First-principles data

We ran HSE03+SOC on a neutral Ga-on-B antisite defect (GaB) (site 1 of 5) in Ga2B5P6Sb in R3m (42-atom cell) and found that its calculated max. energy gap near EF is 0.488 eV and its calculated HOMO-LUMO gap is 0.488 eV.

We ran DFT (PBEsol) on V3Al in P4/mmm and found that its electronic DOS in a window of about ±0.2 eV centered on the Fermi energy is 0.731 states/eV per atom and its average vF is 2.890 10⁵ m/s.

We ran r2SCAN+rVV10 on a Fe dopant on a Pb site (FePb) in tetragonal lead titanate (1 in 8) (remark: doubtful: the cell isn't fully relaxed) and found that its calculated max. energy gap near EF is 0.772 eV and its calculated HOMO-LUMO gap is 0.159 eV.

When the (101) facet of Cu2ZrF8 in I422 (14.1 Å film) is calculated with EV93, the maximum spin magnetic moment on a single atom is 0.741 Bohr magnetons.

When the (10-10) facet of La3FeAl3Si2 in P-62m (18.3 Å film) is calculated with DFT (LDA) (remark: doubtful: it includes the strain energy of another functional's geometry), the surface energy γ is 1.2 J/m².

When Heusler ZrNi2In in Fm-3m is calculated with DFT (PBEsol), the calculated energy gap is 0.0 eV.

We ran TPSS on Ti4N3 in Cmmm and found that its electronic DOS in a window of about ±0.4 eV centered on the Fermi energy is 0.491 states/eV per atom.

When Ag8In2Sn in C2/m is calculated with PET-MAD-S 1.6 (machine-learned potential), the softest optical mode frequency at q = 0 (negative if unstable) is 56.68 cm⁻¹.

When MoWRu6Ge8 in R3 is calculated with MACE-MPA-0 (machine-learned potential), the mean atomic volume is 15 Å³ per atom.

When a thin (110)-oriented layer of CaY2Ru (about 10 Å thick (on the ordered crystal's own axes), with Sr for the outermost Ca) is calculated with hybrid DFT (HSE06), the electronic DOS in a window of about ±0.2 eV centered on the Fermi energy is 0.795 states/eV per atom.

When Fe substituting for Co in CoPt3 in Pm-3m (1 in 8) is calculated with HISS (remark: doubtful: the cells may be in different spin or electronic states, so their differences needn't come from the stated change), the net magnetic moment of the simulation cell (spin only) is 29.59 Bohr magnetons.

We ran hybrid DFT (HSE06) on the (001) facet of Hf5Bi4 in I4/m (5.7 Å film) and found that its calculated energy gap is 0.0 eV.